DFT results

We ran one-shot HSE06 on r2SCAN+rVV10 orbitals and geometries on a substrate-free Hf$_{0.5}$Zr$_{0.5}$O$_2$ film 8 cation layers thick, cut parallel to the (011) plane of the monoclinic P21/c crystal (Hf and Zr in alternate planes, with 3 NH3 taken up on each face per 38 Å² cell) (remark: not checked against measurements) and found that its surface formation energy (mean of both faces, relative to the crystal and free NH3 at 0 K) is 0.41 J/m^2, its total energy referenced to the bulk monoclinic (P21/c) crystal and isolated NH$_3$ molecules at T = 0 K is 121.1 meV per cation and its ΔE per adsorbed NH$_3$ with respect to the clean film (negative when adsorption is favored) is -0.887 eV.